First-principles data

PET-MAD-S 1.6 (machine-learned potential) run on tetragonal Ba3Sn2 in P4_32_12, -0.5% [001] uniaxial strain finished: elastic strain energy = 0.148 meV/atom, uniaxial tensile stress (negative in compression) = -0.240 GPa
optB88-vdW run on magnesite (MgCO3) in R-3c, +3% biaxial strain in the (0001) plane finished: elastic strain energy = 14.29 meV/atom, mean in-plane stress σ_∥ (positive = tensile) = 7.684 GPa
CHGNet 0.3.0 (machine-learned potential) run on PbPS3, sheet, +1% biaxial strain in its plane finished: elastic strain energy = 0.448 meV/atom, average in-plane stress (tensile positive) = 0.172 N/m
MACE-MPA-0+D3(BJ) (machine-learned potential) run on trigonal LaYS3 in P3m1, uniaxially strained by +1% along [11-20], zero transverse strain finished: elastic strain energy = 0.775 meV/atom, uniaxial tensile stress (negative in compression) = 1.002 GPa
PET-OMat-S (machine-learned potential) run on ZrTi3Si8 in C222, -2% uniaxial strain along [100] finished: elastic strain energy = 4.631 meV/atom, uniaxial tensile stress (negative in compression) = -5.153 GPa
PBE run on marcasite FeTe2 in Pnnm, -1% [010] uniaxial strain finished: elastic strain energy = 1.439 meV/atom, uniaxial tensile stress (negative in compression) = -2.173 GPa
PBEsol run on rhombohedral BaB2ZrO6 in R-3, -1% (0001) biaxial strain finished: elastic strain energy = 1.695 meV/atom, mean in-plane stress σ_∥ (positive = tensile) = -1.966 GPa
PBE run on orthorhombic Ba2TiPbO6 in Amm2, -1.5% (001) biaxial strain finished: elastic strain energy = 5.324 meV/atom, mean in-plane stress σ_∥ (positive = tensile) = -3.603 GPa
PBEsol run on orthorhombic Ga3PAsSb in Imm2, +0.5% (001) biaxial strain finished: elastic strain energy = 0.333 meV/atom, mean in-plane stress σ_∥ (positive = tensile) = 0.537 GPa
r2SCAN+D3(BJ) run on sphalerite ZnTe, +1% (001) biaxial strain finished: elastic strain energy = 1.217 meV/atom, mean in-plane stress σ_∥ (positive = tensile) = 0.665 GPa
PBE run on Ga2AlP3 in I-4m2, -0.75% biaxial strain in the (001) plane finished: elastic strain energy = 1.011 meV/atom, mean in-plane stress σ_∥ (positive = tensile) = -0.993 GPa
PBEsol run on wurtzite SiGe in P6_3mc, +1.2% [11-20] uniaxial strain finished: elastic strain energy = 1.415 meV/atom, uniaxial tensile stress (negative in compression) = 1.759 GPa